formula, system, functional, remark, "Hf 4f7/2 core-level binding energy (CLBE, from the surface's pre-adsorption vacuum level, aligned to one measured peak) [eV]"
clean m-HfO₂(001), "surface Hf atom (bonded to 6 O, and to N of the adsorbate; 0.6 Å below the adsorbate-free surface's top heavy atom) beside intact adsorbed HfCp(NMe2)3, coverage 0.95 × 10¹⁴ cm⁻²", r2SCAN ΔSCF on r2SCAN+rVV10 geometries, "its lab check passed, but had no case like this; the surface is metastable, as it has a lower form; partly dissociated, with a bond stretched by over 18%; its calibration, in a metal, may not carry over; a bond of the surface opens; less sure for a transition metal in a compound", 21.90